First-principles data

Calculations on a 2D sheet of W$_2$MoS$_3$Se$_3$ (biaxially strained in plane by +3%) with DFT-PBEsol (remark: doubtful) yield an electron affinity χ of 4.30 eV. Calculations on a sheet of CoCl2 with RPBE yield an electron affinity χ of 5.75 eV. With DFT-PBE, we obtain for a 2D sheet of BiSbS$_3$ (remark: doubtful) an electron affinity χ of 5.34 eV. With PW91, we obtain for a sheet of W3S4Se2 (+3% biaxial strain in its plane) (remark: doubtful) an electron affinity χ of 3.93 eV. Calculations on a sheet of Sn2ZrPtS4Se4 (+3% uniaxial strain in its plane, at right angles to a shortest lattice vector) with DFT-PBEsol yield an electron affinity χ of 5.36 eV. With DFT (LDA), we obtain for a 2D sheet of HfPtS$_2$Se$_2$ (remark: doubtful) an electron affinity χ of 5.43 eV. Calculations on a 2D sheet of GeBi$_2$S$_2$Te$_2$ (biaxially strained in plane by +1.5%) with rSCAN (remark: doubtful) yield an electron affinity χ of 5.37 eV. Calculations on a 2D sheet of germanium(II) selenide (biaxially strained in plane by +0.75%) with DFT-PBEsol yield an electron affinity χ of 3.48 eV. With DFT-PBEsol, we obtain for a 2D sheet of WSeTe (remark: doubtful) an electron affinity χ of 3.87 eV. Calculations on a 2D sheet of silicon(IV) sulfide (using the GeS$_2$ cell parameters) with revPBE+D3(BJ) yield an electron affinity χ of 3.92 eV. Calculations on a sheet of In3Se2S with DFT-r2SCAN (remark: doubtful) yield an electron affinity χ of 4.26 eV. With r2SCAN+SOC, we obtain for a 2D sheet of TaRhS$_4$ an electron affinity χ of 5.47 eV. Calculations on a 2D sheet of Pb$_2$SSe with DFT-PBE (remark: doubtful) yield an electron affinity χ of 2.98 eV. With SCAN, we obtain for a 2D sheet of diantimony trisulfide an electron affinity χ of 4.27 eV. Calculations on a 2D sheet of MoSeTe (biaxially strained in plane by +1.2%) with DFT (LDA) (remark: doubtful) yield an electron affinity χ of 4.48 eV. Calculations on a sheet of GaS with DFT-PBEsol yield an electron affinity χ of 3.84 eV. Calculations on a 2D sheet of BiSbSe$_3$ (biaxially strained in plane by -1%) with DFT-PBE yield an electron affinity χ of 4.90 eV. Calculations on a 2D sheet of stannic selenide (biaxially strained in plane by +1.2%) with revPBE yield an electron affinity χ of 5.22 eV. With DFT-PBE, we obtain for a sheet of MoS2 an electron affinity χ of 4.32 eV. With DFT-PBEsol, we obtain for a sheet of HfZrP2ICl an electron affinity χ of 4.52 eV. Calculations on a sheet of GeS (+1.2% biaxial strain in its plane) with DFT-PBE (remark: doubtful: it relaxed to a cell whose proportions differ from the given one's by over 8%) yield an electron affinity χ of 3.30 eV. Calculations on a 2D sheet of ZrSn$_3$S$_8$ (biaxially strained in plane by +2.4%) with rSCAN yield an electron affinity χ of 6.01 eV. Calculations on a 2D sheet of tungsten(IV) sulfide (uniaxial strain of +0.5% in the sheet plane, transverse to the shortest primitive vector) with HSE06@PBE yield an electron affinity χ of 3.43 eV. With PBE+D3(BJ), we obtain for a 2D sheet of bismuth sulphide (using the Bi$_2$Se$_3$ cell parameters) an electron affinity χ of 5.64 eV.